{"formula": "bare, distorted (100) surface of cubic TaN", "case": "surface Ta atom (bonded to 5 N, and to Cl of the adsorbate; 0.6 Å below the adsorbate-free surface's top heavy atom; one of 4 alike) beside intact adsorbed HfCl4, areal coverage of 0.65 per square nanometer", "xc": "PBEsol ΔSCF on r²SCAN+rVV10 geometries", "remark": "its lab check passed, but had no case like this; the thin slab distorts; the surface is metastable, as it has a lower form; the slab is probably too thin, so it may be 0.4 eV off; its calibration, in a metal, may not carry over", "BE(Ta 4f7/2) relative to the Fermi edge with single-line experimental calibration [eV]": 23.68}